{"compound": "mitrofanovite Pt3Te4", "space_group": "R-3m, no. 166", "system": "Pd substitutional on Pt (next to 6 Te), 16.7% Pd", "method": "rev-vdW-DF2", "mean density of states in a window of roughly ±0.4 eV centred on EF [states/eV per atom]": 0.346}
{"compound": "TaCo2Al5", "space_group": "I4/mmm", "system": "(100) surface, 7.8 Å film", "method": "GGA-PBEsol", "work function [eV]": 4.64}
{"compound": "In7GaSe6S2", "space_group": "Pm, no. 6", "system": "Cl substitutional on S (site 2 of 2), 1 in 4", "method": "rVV10", "theoretical energy gap between occupied and unoccupied states [eV]": 0.000}
{"compound": "TiAu3Zn3(10-11)", "space_group": "R-3, no. 148", "system": "11.0 Å film", "method": "GGA-PBEsol", "work function [eV]": 4.53}
{"compound": "Ti5NiGa4", "space_group": "P4/mmm, no. 123", "method": "MACE-MPA-0 (machine-learned potential)", "compression modulus [GPa]": 125}
{"compound": "CaNb2Ir2", "space_group": "I4/mmm, no. 139", "system": "neutral Nb-site vacancy, 25-atom cell", "method": "r²SCAN+D3(BJ)-ATM+SOC", "mean density of states in a window of roughly ±0.4 eV centred on EF [states/eV per atom]": 0.530}
{"compound": "Ba3Mg6Cu2AgIn3", "space_group": "Fmm2, no. 42", "method": "SOGGA", "remark": "doubtful: it includes the strain energy of another functional's geometry", "energy of mixing ΔE_mix (reference states: BaMg2AgIn and BaMg2CuIn, both in space group I4mm) [meV per atom]": -2.911}
{"compound": "CdSn5S6", "space_group": "C2/m, no. 12", "method": "evGW@r²SCAN", "theoretical Eg [eV]": 0.41}